1. HfZrO4 [Pc], Rh on Hf's site, polar orthorhombic phase, Hf and Zr in alternate (001) planes, charge +1, spin 1, about C1 symmetry, nucleus: Hf with 7 O at 2.02 to 2.40 Å, 3.43 Å from the atom with the most spin: PBEsol on HSE06 geometries atomic spin population (Voronoi partitioning) 0.002 electrons
2. diamond-cubic germanium [Fd-3m], ruthenium on a lattice site, at the measured lattice, charge -1, spin 1/2, about C3v symmetry, nucleus: Ge with 4 Ge at 2.44 to 2.45 Å, 6.1 Å from the atom with the most spin, mean of 3 alike: r²SCAN on HSE06 geometries (remark: sensitive to the k-mesh) atomic spin population (Voronoi partitioning) 0.016 electrons
3. monoclinic hafnium oxide, barium-on-hafnium substitution adjacent to an interstitial fluorine atom, charge 0, spin 1/2, about C1 symmetry, nucleus: Hf with 7 O at 2.05 to 2.19 Å, 2.08 Å from the atom with the most spin: DD-PBE0 on HSE06 geometries (remark: a lower, rearranged state exists) atomic spin population (Voronoi partitioning) -0.018 electrons
4. alpha-alumina [R-3c], nitrogen-on-oxygen substitution adjacent to a zirconium-on-aluminum substitution, charge +1, spin 1/2, about C1 symmetry, nucleus: Al with 5 O at 1.81 to 2.03 Å and 1 N at 1.93 Å, 1.93 Å from the atom with the most spin: HSE06 atomic spin population (Voronoi partitioning) 0.000 electrons, l = 0 projected spin population in the atom's PAW sphere -0.003 electrons, p contribution to the site's PAW-sphere spin magnetisation -0.003 electrons, d-projected spin magnetization within the atom's PAW sphere 0.001 electrons
5. zincblende gallium arsenide [F-43m], selenium-on-arsenic substitution adjacent to a missing gallium atom, charge -1, spin 1/2, about Cs symmetry, nucleus: Se with 3 Ga at 2.48 Å, part of the defect, 3.8 Å from the atom with the most spin: r²SCAN on HSE06 geometries (remark: probably depends on the cell's size) atomic spin population (Voronoi partitioning) 0.006 electrons
6. 4H-silicon carbide [P63mc], carbon-on-silicon antisite adjacent to a titanium-on-silicon substitution, 4H polytype, charge -1, spin 1/2, on the quasi-cubic site of Si and the quasi-cubic site of Si, about C1 symmetry, nucleus: Si with 4 C at 1.84 to 1.91 Å, 3.01 Å from the atom with the most spin: PBEsol on HSE06 geometries atomic spin population (Voronoi partitioning) 0.015 electrons
7. diamond cubic silicon, bismuth on a lattice site adjacent to tellurium on a lattice site, charge 0, spin 1/2, about C3v symmetry, nucleus: Te with 3 Si at 2.57 to 2.58 Å and 1 Bi at 3.21 Å, part of the defect, 2.57 Å from the atom with the most spin: PBEsol on HSE06 geometries (remark: probably depends on the cell's size) atomic spin population (Voronoi partitioning) 0.031 electrons
8. zincblende gallium phosphide [F-43m], platinum-on-gallium substitution, charge +1, spin 1, about Cs symmetry, nucleus: P with 4 Ga at 2.36 to 2.37 Å, 5.93 Å from the atom with the most spin, mean of 3 alike: DD-PBE0 on HSE06 geometries (remark: the ground state is unsure) atomic spin population (Voronoi partitioning) 0.026 electrons